Calculated properties

At the DFT (r2SCAN) level, KUVO₆ (P2₁/c) shows a density of 4.92 g/cm³, an energy above competing phases of -42 meV/atom and a cohesive energy of 6.03 eV/atom.

According to DFT-PBE, YZrBO₅ (C2/c) has a density of 4.83 g/cm³, an energy above competing phases of 171 meV/atom and a cohesive energy of 7.09 eV/atom.

At the DFT (r2SCAN) level, Cs₃LiPb₅ (I4mm) shows a density of 5.59 g/cm³, an energy above competing phases of 77 meV/atom and a cohesive energy of 2.27 eV/atom.

At the DFT (r2SCAN) level, La₂MgAl₃ (R-3m) shows a density of 4.51 g/cm³, an energy above competing phases of 0 meV/atom, a cohesive energy of 3.84 eV/atom and a states at Fermi level of 0.52 per eV per atom.